{"compound": "ScCu₂InO₄", "space_group": "P-3m1, No. 164", "system": "+2% (0001) biaxial strain", "method": "DFT (PBEsol)", "energy relative to the unstrained cell [meV/atom]": 6.456, "mean in-plane stress, positive in tension [GPa]": 3.871}
{"compound": "Mg₂GaVP₄", "space_group": "I-4, No. 82", "system": "+2% (100) biaxial strain", "method": "DFT (r2SCAN)", "energy relative to the unstrained cell [meV/atom]": 4.074, "mean in-plane stress, positive in tension [GPa]": 1.482}
{"compound": "PbSnTe2", "space_group": "Pmma", "system": "+1% biaxial strain in the (001) plane", "method": "DFT (PBEsol)", "energy relative to the unstrained cell [meV/atom]": 1.091, "mean in-plane stress, positive in tension [GPa]": 0.604}
{"compound": "Ta2NbN3", "space_group": "Cm", "system": "-2.4% biaxial strain in the (001) plane", "method": "DFT (PBE)", "energy relative to the unstrained cell [meV/atom]": 29.70, "mean in-plane stress, positive in tension [GPa]": -18.74}